{"formula": "short-circuited CoSi₂(001)/Hf₀.₅Zr₀.₅O₂(001)/CoSi₂(001) capacitor with a ferroelectric Pca2_1 film and Si-terminated electrodes", "case": "8 cation planes thick, ordered alloy, fluorite-type CoSi2 strained to fit the film, abrupt single-domain model, polarization counted from cubic fluorite, with 1/2 O added and 1/2 H added for each outermost cation at its top interface", "xc": "r2SCAN+rVV10", "remark": "not checked against measurements; the electrode is strained by up to 5.1%; an electrode reconstructed", "energy difference between the polarities (polarized up minus down) [J/m²]": 0.39, "voltage on the top electrode that makes both polarities equally stable (to first order) [V]": -0.45}
{"formula": "short-circuited Cu(001)/PbZr₀.₅Ti₀.₅O₃(001)/Cu(001) capacitor with a tetragonal P4mm film", "case": "16 cation planes thick, ending in (Zr,Ti)O2 below and PbO above, ordered alloy, fcc Cu strained to fit the film, single domain", "xc": "PBEsol on r2SCAN+rVV10 geometries", "remark": "not checked against measurements; an interface reacted", "energy difference between the polarities (polarized up minus down) [J/m²]": -0.84}